DFT results

r²SCAN+rVV10 predicts that a surface Cu atom (bonded to 8 Cu, and to I of the adsorbate; 0.1 Å above the adsorbate-free surface's top heavy atom; one of 6 alike) beside reacted SiH2I2 (split into SiH2 (on Cu) and 2 × I (on Cu)) on clean Cu(100) surface (coverage 0.99 × 10¹⁴ cm⁻²) (remark: other products may be lower) has a length of the shortest copper–copper bond of 2.46 Å, a maximum Cu–Cu bond length of 2.60 Å and a surface–adsorbate Cu–I bond length of 2.77 Å.